{"formula": "In-Ga-O in the amorphous phase (In:Ga at. ratio 3:1)", "case": "O atom (bonded to 3 In and 1 Ga at 1.92 to 2.33 Å), defect-free, quenched sample 6", "xc": "r2SCAN", "remark": "such values missed their lab check; a learned potential made the glass; the sign means little, as η is near 1", "quadrupole coupling C_Q of ¹⁷O [MHz]": -1.37, "field-gradient asymmetry η": 0.95}
{"formula": "fluorinated monoclinic HfO2(-111) surface (18.3 F/nm²)", "case": "surface Hf atom (bonded to 3 O and 4 F, and to O of the adsorbate; 2.1 Å below the adsorbate-free surface's top heavy atom) beside intact adsorbed CoCp(CO)2, coverage 0.76 per nm²", "xc": "PBEsol ΔSCF on r2SCAN+rVV10 geometries", "remark": "its lab check passed, but had no case like this; the surface is metastable, as it has a lower form; a bond of the surface opens; less sure, as electrons probably drifted into a level that the hole pulls down; less sure for a transition metal in a compound", "core-level Hf 4f7/2 binding-energy shift (relative to the substrate's own line) [eV]": 0.65}
{"formula": "bare Pnma-NiSi(010) (shortest cell edge along b)", "case": "O atom (bonded to C, and to Si of the surface) of intact adsorbed HCHO, coverage 0.89 per nm²", "xc": "RPBE ΔSCF on r2SCAN+rVV10 geometries", "remark": "not checked against measurements; the thin slab distorts; the surface is metastable, as it has a lower form", "core-level O 1s binding-energy shift (relative to O bonded to C in gaseous HCHO, after adding the adsorbate-free surface's work function) [eV]": -3.85}
{"formula": "Mo(110) with O occupying threefold hollows at half-monolayer coverage, (2×1)", "case": "band of the bend of SH bonded to three Mo (the higher in wavenumber of 2 such; one mode per cell) at the reacting site after the step H2S → SH* + H* (H2S dissociates at a bond to H), 1.1 nm² cell", "xc": "r2SCAN+rVV10", "remark": "such values missed their lab check in r2SCAN+rVV10; the product may have lower forms", "harmonic wavenumber [cm-1]": 579, "harmonic wavenumber with D in place of H [cm-1]": 420}
{"formula": "alpha-quartz SiO2", "sg": "P3221", "case": "P on Si's site next to interstitial H, net spin 1 μB at charge +1 and 0 μB at charge 0, in a metastable form at charge 0", "xc": "HSE06", "remark": "it has rearranged away from the named sites; one charge is never the lowest (negative U); such energies were too low in their lab check", "vertical emission energy if radiative (electron capture at charge +1) [eV]": 3.04, "vertical photoionization energy (electron release from charge 0) [eV]": 6.86, "vertical emission energy if radiative (hole capture at charge 0) [eV]": 0.97, "vertical photoionization energy (hole release from charge +1) [eV]": 4.78}
{"formula": "Pca21-phase ZrO2 with strontium on 3.12% of its cation sites, 1.56% of its O sites vacant to compensate and a further 1.56% vacant without compensation", "case": "stress-free, one quasi-random Zr31SrO62 cell", "xc": "HSE06", "remark": "not checked against measurements", "lattice constant a [Å]": 5.273, "lattice constant b [Å]": 5.061, "lattice constant c [Å]": 5.101}
{"formula": "clean wurtzite ZnO(10-10)", "case": "surface Zn atom (bonded to 3 O, and to Cl of the adsorbate; 0.2 Å below the adsorbate-free surface's top heavy atom) beside the adsorbed product of the step Si2Cl6 → SiCl3* + SiCl3* (SiCl3 = trichlorosilyl), coverage 0.75 per nm²", "xc": "r2SCAN ΔSCF on r2SCAN+rVV10 geometries", "remark": "its lab check passed, but had no case like this; its calibration, in a metal, may not carry over; the product may have lower forms", "core-level Zn 2p3/2 binding energy (from the vacuum level of the adsorbate-free surface, calibrated to one measured line) [eV]": 1026.94}
{"formula": "amorphous InGaZnO4", "case": "O atom (bonded to 2 In and 1 Ga; 3.55 Å from the defect) at interstitial H (charge +1; as a hydroxyl; nearest metals Ga at 2.3 Å, In at 2.5 Å, Zn at 2.5 Å, In at 2.8 Å and In at 3.4 Å)", "xc": "r2SCAN", "remark": "not checked against measurements; a learned potential made the glass; includes a lasting rearrangement of the glass; without the cell's charged background, about 0.2 eV higher per unit of positive charge; with the core hole its sign may differ", "initial-state O 1s binding-energy shift (relative to its element's mean in the defect-free film) [eV]": -0.12, "initial-state O 1s binding-energy shift (relative to the same atom without the defect) [eV]": -0.29}
{"formula": "theta-Al2O3", "sg": "C2/m", "case": "Si on Al's site, on the Al site with 4 O neighbours at a mean 1.77 Å, net spin 1 μB at charge 0 and 0 μB at charge -1", "xc": "HISS", "remark": "one charge is never the lowest (negative U); a lower electronic state was found; such values missed their lab check", "emission width at 0 K (hole capture at charge -1) [eV]": 0.94}
{"formula": "SiH3SiH2SiH2 adsorbed on Si-terminated PtSi(011) (axes b < a < c) precovered with 6.3 Cl per nm²", "case": "1.58 nm² cell", "xc": "rev-vdW-DF2", "net Bader charge on the adsorbate [e]": 0.59, "work function change on adsorption [eV]": -0.30, "highest harmonic wavenumber of the adsorbate [cm-1]": 2183}
{"formula": "pristine Ru(0001) slab", "case": "band of the symmetric Ru-C stretch of CH bonded to two C and Ru (2 modes per cell) at the reacting site after the step RuCp2 → Ru(C5H5)* + C5H5*, 1.0 nm² cell", "xc": "rev-vdW-DF2", "remark": "not checked against measurements; the product may have lower forms", "infrared intensity (per cell, field normal to the surface) [km/mol]": 0.0}
{"formula": "oxygen vacancy near the a-La2O3/a-HfO2 interface", "case": "0.4 Å into the amorphous HfO2 from interface 2, at a site bonded to 3 Hf + 1 La", "xc": "r2SCAN", "remark": "one site in one model; a metastable level in HSE06; the glass itself may hold the carrier; not converged with the cell's size; a lower structure may be missing; the same calculation in HSE06 missed its lab check", "transition level above valence band of amorphous La2O3 (+2/+1) [eV]": 3.09}
{"formula": "amorphous Ga-Zn oxide (Ga:Zn = 1:1)", "case": "O atom (bonded to 2 Ga and 2 Zn; to 2 Ga and 1 Zn without the defect; 3.81 Å from the defect) at an O vacancy (charge +2; the missing O was bonded to 1 Ga and 3 Zn; nearest metals Ga at 2.2 Å, Zn at 2.7 Å, Zn at 2.8 Å, Zn at 2.8 Å and Zn at 3.1 Å)", "xc": "r2SCAN", "remark": "such values missed their lab check; a learned potential made the glass; includes a lasting rearrangement of the glass; the sign means little, as η is near 1", "quadrupole coupling C_Q of ¹⁷O [MHz]": 4.99, "field-gradient asymmetry η": 0.90}
{"formula": "uncoated beta-Ga2O3(010)", "case": "ordered monolayer of the thiol C18H38S (R-SH → RS* + H*, R = octadecyl, H* on a surface anion), 2.91 molecules per nm², 2 per cell", "xc": "rev-vdW-DF2", "remark": "not checked against measurements; the uncoated surface has a lower, rebuilt form", "reaction energy per molecule (from the uncoated surface and the gas, negative if favourable) [eV]": -3.73, "reaction energy per area (from the uncoated surface and the gas, negative if favourable) [eV/nm²]": -10.9}
{"formula": "the third transition state in the aqueous oxidation of the Ge-Si bond of Ge(SiH3)(OH)F-SiH3 (a cluster model of SiGe) by HO2⁻", "case": "3 further explicit waters, etchant at 1 mol/L, multistep oxidation; at this point: Ge-O forms, O-O breaks and H transfer", "xc": "B3LYP-D4/C-PCM", "Ge-Si distance (bond to the leaving group) [Å]": 2.896, "magnitude of the imaginary frequency [cm-1]": 267, "Ge-O distance (forming bond) [Å]": 2.482, "angle between the forming bond and the bond to the leaving group [degrees]": 36}
{"formula": "otherwise clean GaN(10-10) surface", "case": "reaction H2(g) + C2H5* → H* + C2H6(g) (exchange with a surface group; the molecule's H atom bonds to the surface group's C atom, and the rest of the molecule stays on the surface) at a surface Ga atom, a neighbouring N bears H, 1.32 nm² cell", "xc": "HSE06-D3(BJ)//r2SCAN+rVV10", "remark": "not checked against measurements", "activation barrier (from the adsorbed state) [eV]": 1.20, "transition-state energy (relative to the separated reactants) [eV]": 1.01, "reverse barrier (from the adsorbed products) [eV]": 1.03, "overall barrier (largest rise from any state to a later one, desorption included) [eV]": 1.20}
{"formula": "O interstitial in amorphous Ga-Zn-O (Ga:Zn = 2:1)", "xc": "HISS", "remark": "a learned potential made the glass; not checked against measurements, and a related check on crystals missed", "standard deviation over sites of the transition level (0/-2) [eV]": 0.21, "standard deviation over sites of the transition level above valence band (0/-2) [eV]": 0.33}
{"formula": "β-Si3N4(0001) with 6.0 NH2 and 6.0 NH per nm²", "case": "band of the wag of CH2 bonded to two C (mixed with the bend of CH bonded to two C and Ru; C-C stretch of CH bonded to two C and Ru; one mode per cell) at the reacting site after the step N-H* + Ru(EtCp)(dmpd) → N-Ru(EtCp)* + Hdmpd (dmpd = 2,4-dimethylpentadienyl), 1.5 nm² cell", "xc": "PBEsol", "remark": "not checked against measurements; the product may have lower forms; rough, from few k-points", "infrared intensity (per cell, summed over both in-plane directions) [km/mol]": 5.7}
{"formula": "single Be impurity atom in fluorosilicate glass (FSG) (SiOF) with 7% F", "case": "charge 0, mean over cells' lowest sites", "xc": "r2SCAN", "remark": "this method missed its lab check; the glass is a bond-switching model", "distance from Be to its nearest atom [Å]": 1.43}
{"formula": "thermal ALD of Ni2Al3 on Al-terminated Ni2Al3(10-11) from Ni(iPr-dad)2, then Al(N(CH3)2)3, then H2", "case": "doses: 10 Pa for 2 s then 100 Pa for 10 s then 100 Pa for 10 s, with 5 s purges, iPr-dad: 1,4-diisopropyl-1,4-diazabutadiene", "xc": "a mean-field microkinetic model on r2SCAN+rVV10//rev-vdW-DF2 (worse than guessing on published processes)", "remark": "this model missed its lab check; the precursor already loosens a ligand as it lands; the model has no sink for the precursor's carbon, so any that stays limits growth; the cycles deposit an excess of the co-reactant's metal, with solid C favoured", "net Al growth per cycle (400 °C) [atoms/nm²]": 1.4, "net Ni growth per cycle (400 °C) [atoms/nm²]": 0.00}
{"formula": "pristine AlN(10-10)", "case": "surface Al atom (bonded to 3 N, and to N of the adsorbate; level with the adsorbate-free surface's top heavy atom) beside reacted SiH3(NiPr2) (split into C6H16NSi (on Al and N) and H (on Al)), coverage 1.08 per nm²", "xc": "r2SCAN ΔSCF on r2SCAN+rVV10 geometries", "remark": "its lab check passed, but had no case like this; its calibration, in a metal, may not carry over; other products may be lower", "core-level Al 2p3/2 binding energy (from the vacuum level of the adsorbate-free surface, calibrated to one measured line) [eV]": 77.89}
{"formula": "Al(CH3)3···CH3C(O)OH reactant complex on the gas-phase protonolysis pathway to Al(CH3C(O)O)(CH3)2 + CH4", "case": "singlet", "xc": "ωB97X-D3(BJ)", "Al-C distance (bond that the reaction breaks) [Å]": 2.01, "Al-C Mayer bond order (bond that the reaction breaks)": 0.89, "H-O distance (bond that the reaction breaks) [Å]": 1.00, "H-O Mayer bond order (bond that the reaction breaks)": 0.87, "Al-O distance (bond that the reaction forms) [Å]": 1.98, "Al-O Mayer bond order (bond that the reaction forms)": 0.47}
{"formula": "polar orthorhombic Hf0.25Zr0.75O2 with Ti substituting for 3.12% of the cations", "case": "stress-free, one quasi-random Zr24Hf7TiO64 cell", "xc": "r2SCAN+rVV10", "volume per cation site [Å³]": 33.57, "mean polar displacement of the anions from their fluorite sites [Å]": 0.285}
{"formula": "Pt", "sg": "Fm-3m", "case": "B step (close-packed, with a triangular microfacet) on the (111) surface, unreconstructed, one layer high", "xc": "RPBE on rescaled PBEsol geometries", "remark": "not checked against measurements; fitted to a few narrow terraces", "step-step repulsion coefficient A (in an energy per length of A/w² for terraces of width w) [meV Å]": 1704}